Computed values

| Crystal | Space group | Theory | Result | lab value |
|---|---|---|---|---|
| CeB6 | Pm-3m | DFT (PBE) | maximum atomic magnetic moment μ_max 0.72 μ_B; magnetic polarization J 0.00 T; magnitude of the spin polarization at the Fermi level 0.0 %; energetic preference for ferromagnetism over the lowest-lying alternative ordering -5 meV per magnetic atom | ordered moment 0.7 μB (CaB6 type, for Ce, 1.3 K) |
| triclinic ordered CrI₁.₅Br₁.₅ | P1 | r²SCAN+rVV10 | maximum atomic magnetic moment μ_max 2.92 μ_B; magnetic polarization J 0.28 T; energetic preference for ferromagnetism over the lowest-lying alternative ordering 3 meV per magnetic atom | - |